Simulation summary

crystal	case	method	remark	result
gaseous WI2	name: tungsten diiodide	ωB97M-V//ωB97X-D3(BJ)	not checked against measurements; probably a little low, as the bonds to iodine come out too short	E(neutral) − E(anion) with both at the neutral equilibrium geometry 1.93 eV; negative-ion vertical detachment energy 2.36 eV
cassiterite (tin(IV) oxide)	Sc_{Sn}, at the chemical-potential limit giving the lowest formation energy, Δμ(Sc) = -8.01 eV, Δμ(Sn) = -3.41 eV (elemental references)	r2SCAN with HSE06 band edges	not checked against measurements	formation energy (charge +1, Fermi level at VBM) 2.16 eV; formation energy (charge -1, Fermi level at VBM) 2.94 eV; formation energy ΔE_f with the Fermi level at the center of the bandgap 1.52 eV
zinc-blende indium monophosphide	Ta_{In}, in the q = +2 charge state	DFT (PBEsol)	from a small supercell, whose images affect the defect strongly	Ta–P distance to the 4 nearest P neighbors 2.40 Å; spring constant along the Ta–P axis for each of the 4 nearest P atoms 9.9 eV/Å²
gas-phase dissociation NiF(acac) → Ni(acac) + F	acac: acetylacetonato	r2SCAN-D4//ωB97X-D3(BJ)	not checked against measurements	bond dissociation energy at 0 K 4.79 eV
amorphous SiO₂ surface with 4.1 fluorine atoms per square nanometer	etch step (*O)2SiF2 + HCl(g) → (*O)SiClF2 + *OH (HCl breaking the Si-O back bond), cleavage of the 1.61 Å bond of the Si initially coordinated by F at 1.56 and 1.58 Å and O at 1.60 and 1.61 Å, cell area 1.45 nm²	r2SCAN+rVV10	one patch of a glass that a learned potential made; one site of one small amorphous model; the surface is metastable, as it has a lower form; charges from the smooth valence density	Bader charge of the reacting O atom at the transition state -1.56 e; Bader charge of the reacting Si atom at the transition state 3.23 e; Bader charge of the reacting Cl atom at the transition state -0.64 e; Bader charge of the reacting H atom at the transition state 0.62 e
single hydrogen atom at an oxygen vacancy site in amorphous In-Ga-Zn oxide, cation ratio In:Ga:Zn = 3:2:1	q = -1, H–Ga = 1.60 Å, H–Zn = 2.24 Å, nearest O at 2.53 Å from H	r2SCAN meta-GGA	a learned potential made the glass; this method's wavenumbers just missed their lab check	harmonic ν_max of H 1691 cm^-1; Bader charge of H -0.45 e
NH3 adsorbed on Si(100)-(2×1), with one OH and one H on each dimer, and every OH on the same side of the row	coverage 0.85 per nm², intact	RPBE-D3//r2SCAN+rVV10	not checked against measurements	adsorption energy (negative if bound) -0.66 eV
H in-diffusion saddle point for the Si termination of PtSi(011)	axes b < a < c, 1.3 H atoms/nm², between its most stable site on the surface and that up to 2.37 Å deep	rev-vdW-DF2	-	maximum atomic displacement d_max in the host 0.24 Å; energy cost of distorting the host lattice 0.28 eV
perovskite polymorph of BaCeO₃	Pnma symmetry, zero-stress reference cell, pseudo-cubic basis c ≥ b ≥ a, single domain, fixed-cell response at 0 K	DFT (PBEsol)	not checked against measurements	ε_r along a between E = −1 and +1 MV/cm 28.6; P_ind along a at 1 MV/cm 2.44 μC/cm2; volumetric energy density on charging to 1 MV cm⁻¹ along a 1.23 J/cm³
gaseous GaH2(NHMe)	name: dihydrido(methylamido)gallium	binary-encounter-Bethe (BEB) theory on Hartree-Fock orbitals with an ωB97M-V threshold	not checked against measurements	electron-impact total ionization cross section (TICS) at 10 eV 0.168 Å²; electron-impact total ionization cross section (TICS) at 12 eV 0.526 Å²; electron-impact total ionization cross section (TICS) at 15 eV 1.48 Å²; electron-impact total ionization cross section (TICS) at 20 eV 3.44 Å²; electron-impact total ionization cross section (TICS) at 30 eV 6.22 Å²; electron-impact total ionization cross section (TICS) at 50 eV 8.49 Å²
gaseous RhS2	name: rhodium disulfide	binary-encounter-Bethe (BEB) theory on Hartree-Fock orbitals with an ωB97M-V threshold	not checked against measurements; its ionization threshold is unsure; Hartree-Fock's electronic state may differ from DFT's; a ground state's spin is unsure; a species has a lower, rearranged form	Maxwellian electron-impact ionization rate coefficient at T_e = 2 eV 4.8e-16 m³/s; Maxwellian electron-impact ionization rate coefficient at T_e = 3 eV 3.5e-15 m³/s; Maxwellian electron-impact ionization rate coefficient at T_e = 5 eV 2e-14 m³/s; Maxwellian electron-impact ionization rate coefficient at T_e = 10 eV 9.2e-14 m³/s
amorphous InGaZnO4 of low density (5.24 g/cm³)	Ga atom (bonded to 4 O; 3.04 Å from the defect) at an O vacancy (charge +2; the missing O was bonded to 1 In, 1 Ga and 1 Zn; nearest metals Zn at 2.2 Å, Ga at 3.0 Å, Zn at 3.4 Å, In at 3.4 Å and Zn at 3.4 Å)	r2SCAN meta-GGA	such values missed their lab check; a learned potential made the glass; the structure isn't a minimum in HSE06; includes a lasting rearrangement of the glass	⁷¹Ga C_Q 23.7 MHz; asymmetry parameter of the nuclear quadrupole interaction 0.64
Sb_BV_N in an unsupported honeycomb BN monolayer (h-BN)	-	HSE06 hybrid DFT	depends on the cell's size; not checked against measurements	formation energy when neutral (from solid Sb, α-B and N2 gas) 9.12 eV
single W atom on free-standing ML h-BN with an N-rich 5-7 tilt grain boundary (N-N bonds, misorientation 21.8°)	-	RPBE on r2SCAN+rVV10 geometries	not checked against measurements; a trap on the path costs more to leave; from below, a trap on the path costs more to leave; the highest hop lies on one face, not in the crossing; assumes that the spin changes freely	energy barrier for penetration through the sheet from above, measured from the landing site 0.59 eV; activation energy for passing through the sheet from below, starting from the landing site 0.65 eV
gaseous Ru(Me-amd)2(CO)2	name: dicarbonylbis(N,N'-dimethylacetamidinato)ruthenium	binary-encounter-Bethe (BEB) theory on Hartree-Fock orbitals with an ωB97M-V threshold	not checked against measurements; Hartree-Fock's electronic state may differ from DFT's	Maxwellian electron-impact ionization rate coefficient at T_e = 2 eV 1.7e-15 m³/s; Maxwellian electron-impact ionization rate coefficient at T_e = 3 eV 9.7e-15 m³/s; Maxwellian electron-impact ionization rate coefficient at T_e = 5 eV 5.2e-14 m³/s; Maxwellian electron-impact ionization rate coefficient at T_e = 10 eV 2.6e-13 m³/s
clean (110) surface of RuAl	surface Ru atom (bonded to 6 Al and 4 Ru, and to O of the adsorbate; 0.2 Å above the adsorbate-free surface's top heavy atom; one of 2 alike) beside intact adsorbed O2, surface coverage 1.00 nm⁻²	RPBE ΔSCF on r2SCAN+rVV10 geometries	its lab check passed, but had no case like this; its calibration, in a metal, may not carry over; at best metastable, as a reacted form is lower	E_B(Ru 3d5/2) (E_F = 0, calibrated to one experimental line) 279.27 eV